| Formula | Symmetry | System | Theory | Remark | Result |
|---|---|---|---|---|---|
| GaN(101̄0) (clean surface) | - | surface Ga atom (bonded to 3 N, and to C of the adsorbate; 0.1 Å below the adsorbate-free surface's top heavy atom) beside intact adsorbed hexafluoroacetylacetone (enol), surface coverage 1.01 nm⁻² | r2SCAN on r2SCAN+rVV10 geometries | at best metastable, as a reacted form is lower | initial-state Bader charge of Ga (no core hole) 1.54 e; final-state partial charge on Ga from Bader analysis, including the charge of the core hole 1.80 e |
| beta-gallium oxide | C2/m | lithium substituting for gallium neighboring sulfur substituting for oxygen, charge state +2, Ga site with 6 O neighbours at 1.94–2.07 Å and O site with 4 Ga neighbours at 1.87–2.07 Å | DFT-r2SCAN | - | net Bader charge of one gallium atom located 3.1 Å from the centre of the defect 1.75 e; net Bader charge of one oxygen atom located 3.6 Å from the centre of the defect -1.31 e; 2-atom average of the Ga net atomic charge (Bader) at 3.6 Å from the defect center 1.90 e; net Bader charge of one oxygen atom located 3.7 Å from the centre of the defect -1.29 e; net Bader charge of one gallium atom located 3.7 Å from the centre of the defect 1.92 e; net Bader charge of one gallium atom located 3.8 Å from the centre of the defect 1.93 e |
| zinc-blende gallium phosphide | F4̄3m | interstitial hydrogen neighboring interstitial hydrogen, defect charge of 0 | DFT-r2SCAN | - | 4-atom average of the Ga net atomic charge (Bader) at 2.4 Å from the defect center 0.81 e; 3-atom average of the P net atomic charge (Bader) at 2.7 Å from the defect center -0.80 e; 3-atom average of the P net atomic charge (Bader) at 2.8 Å from the defect center -0.79 e; 4-atom average of the Ga net atomic charge (Bader) at 4.5 Å from the defect center 0.80 e |
| TaC (tantalum carbide) | Fm3̄m | gallium diffusing by the vacancy mechanism, substitutional on the C site, paired with V_C | DFT-r2SCAN | - | Bader charge on Ga in the most stable configuration -0.97 e; m_Ga, lowest-energy state 0 Bohr magnetons; ground-state relaxation volume 9.1 Å^3; d_min(Ga-Ta) in the lowest-energy configuration 2.40 Å |
| GaAs(110) (clean surface) | - | surface Ga atom (bonded to 3 As, and to F of the adsorbate; 0.3 Å below the adsorbate-free surface's top heavy atom; one of 4 alike) beside reacted SF6 (split into F3S (with no bond to the surface) and 3 × F (on Ga)), surface coverage 0.74 nm⁻² | r2SCAN on r2SCAN+rVV10 geometries | other products may be lower | initial-state Bader charge of Ga (no core hole) 0.98 e; final-state partial charge on Ga from Bader analysis, including the charge of the core hole 0.95 e; initial-state Ga 2p3/2 CLS range over like atoms (max − min) 0.28 eV |
| additional gallium atom in the amorphous Ta₅₀Si₂₀N₃₀ matrix | - | relaxed from the largest voids, site-averaged | DFT-r2SCAN | a learned potential made the glass | Ga Bader charge in the transition state for the lowest-barrier migration hop -0.29 e; volume of the Bader basin of Ga at the easiest hop's saddle 16.3 Å^3; atomic magnetic moment of Ga at the saddle of the minimum-barrier hop 0 Bohr magnetons; nearest-neighbor distance of Ga at the saddle point of the lowest-barrier hop 2.32 Å |
| sapphire (alumina) | - | gallium substituting for aluminum neighboring hafnium substituting for aluminum, charge +1, atom: Ga with 6 O at 1.88 to 2.11 Å, part of the defect | DFT-r2SCAN | - | ground-state partial charge on gallium from Bader analysis 1.97 e |
| monoclinic zirconia | P2₁/c | carbon substituting for oxygen neighboring gallium substituting for zirconium, charge +3, on the O site with 3 Zr at 2.05 to 2.16 Å, atom: Ga with 1 C at 1.92 Å and 4 O at 1.92 to 2.00 Å, part of the defect | DFT-r2SCAN | - | ground-state partial charge on gallium from Bader analysis 1.81 e |
| TiN (titanium nitride) | Fm3̄m | gallium substituting for nitrogen | DFT-r2SCAN | - | Ga Bader charge -1.08 e; μ(Ga) 0 Bohr magnetons; defect relaxation volume 12.8 Å^3; nearest Ga–Ti separation 2.30 Å |